1. Ca2ZnGa3Al4 (space group P-4m2), neutral Al antisite on the Ga site (4-fold site), relative to the pure elements, supercell of 30 atoms: MACE-MPA-0 (machine-learned potential) formation energy E_f 0.19 eV
2. ordered Sn0.5Ge0.5Se2, sheet: r²SCAN+SOC electronic DOS in a window of about ±0.4 eV centered on the Fermi energy 0.118 states/eV per atom